Calculated properties

Calculations on the (11-20) facet of ZrSiC₂ (space group R3m) (6.6-Å-thick slab) with LDA (remark: doubtful: it includes the strain energy of another functional's geometry) yield a specific surface energy of 1.7 J/m^2. Calculations on the (110) surface of FeMn (space group Pm-3m) (5.9 Å film) with LDA yield a specific surface energy of 3.3 J/m^2. With PBE, we obtain for the (110) facet of D03 triiron silicide (5.9-Å-thick slab) (remark: doubtful: it includes the strain energy of another functional's geometry) a specific surface energy of 2.3 J/m^2. Calculations on the (010) facet of ordered W₀.₅Mo₀.₅Si₂ (space group Cmmm) (7.9-Å-thick slab) with LDA (remark: doubtful: it includes the strain energy of another functional's geometry) yield a specific surface energy of 2.6 J/m^2. Calculations on the (010) surface of Ta2AsP (space group Imm2) (5.1 Å film) with PBE (remark: doubtful: it includes the strain energy of another functional's geometry) yield a specific surface energy of 2.7 J/m^2. With LAK, we obtain for the (11-20) facet of ordered PbS₀.₅Se₀.₅ (space group R-3m) (8.5-Å-thick slab) (remark: doubtful: it includes the strain energy of another functional's geometry) a specific surface energy of 0.2 J/m^2. Calculations on the (110) surface of K2HgO2 (space group I4/mmm) (8.3 Å film) with SevenNet-l3i5 (machine-learned potential) yield a specific surface energy of 0.1 J/m^2. With WC, we obtain for the (100) surface of cotunnite (PbCl2) (space group Pnma) (15.1 Å film) (remark: doubtful: it includes the strain energy of another functional's geometry) a specific surface energy of 0.6 J/m^2. With PBE, we obtain for the (010) facet of CaTi₂O₅ (space group Pmmn) (5.9-Å-thick slab) a specific surface energy of 0.6 J/m^2. With r2SCAN, we obtain for the (100) facet of h-TiAl₂ (7.8-Å-thick slab) (remark: doubtful: it includes the strain energy of another functional's geometry) a specific surface energy of 1.9 J/m^2. With r2SCAN+rVV10, we obtain for the (101) facet of Ba₃Sc₂O₆ (space group I4/mmm) (4.0-Å-thick slab) a specific surface energy of 0.9 J/m^2. Calculations on the (001) facet of titanium orthosilicate (space group P2/c) (8.9-Å-thick slab) with r2SCAN (remark: doubtful: it includes the strain energy of another functional's geometry) yield a specific surface energy of 1.3 J/m^2. Calculations on the (100) surface of ScPdZn (space group Cmcm) (4.3 Å film) with r2SCAN yield a specific surface energy of 1.5 J/m^2. With PBEsol, we obtain for the (010) surface of Tl2BiSbSe4 (space group C2/m) (8.4 Å film) a specific surface energy of 0.3 J/m^2. With SevenNet-l3i5 (machine-learned potential), we obtain for the (010) facet of ordered Ta₀.₅Nb₀.₅P (space group Cm) (5.0-Å-thick slab) a specific surface energy of 2.4 J/m^2. Calculations on the (010) surface of V2SbTeS (space group P21/m) (11.6 Å film) with MACE-MPA-0 (machine-learned potential) yield a specific surface energy of 0.6 J/m^2. With PBE+D4, we obtain for the (11-20) facet of GaAlNP (space group P3m1) (3.5-Å-thick slab) (remark: doubtful: it includes the strain energy of another functional's geometry) a specific surface energy of 0.7 J/m^2. When the (110) surface of ZnSe (F-43m) is measured, the surface energy is 0.6 J/m² ((110) face, fracture energy, fracture experiments). With PBE, we obtain for the (110) facet of zinc-blende ZnSe (space group F-43m) (8.0-Å-thick slab) (remark: doubtful: it includes the strain energy of another functional's geometry) a specific surface energy of 0.3 J/m^2. With PBEsol, we obtain for the (100) facet of Hf₅ZrN₆ (space group C2/m) (4.8-Å-thick slab) (remark: doubtful: it includes the strain energy of another functional's geometry) a specific surface energy of 3.3 J/m^2. With AM05, we obtain for the (11-20) surface of InGaAsSb (space group P3m1) (8.6 Å film) (remark: doubtful: it includes the strain energy of another functional's geometry) a specific surface energy of 0.3 J/m^2. With MACE-MPA-0+D3(BJ) (machine-learned potential), we obtain for the (10-10) facet of MgCdZnTe₃ (space group P6₃mc) (11.6-Å-thick slab) a specific surface energy of 0.3 J/m^2. Calculations on the (001) facet of cesium triiodide (space group Pnma) (15.1-Å-thick slab) with PBEsol yield a specific surface energy of 0.1 J/m^2. In the lab, Pt (Fm-3m) shows a mean surface energy of 2.28 J/m² (solid at melting point). Calculations on the (001) surface of Pt (space group Fm-3m) (9.9 Å film) with PBE+rVV10L yield a specific surface energy of 2.3 J/m^2. Calculations on the (11-20) facet of ScNbCo₂Sb₂ (space group R3m) (8.3-Å-thick slab) with PET-OMat-S (machine-learned potential) yield a specific surface energy of 1.6 J/m^2.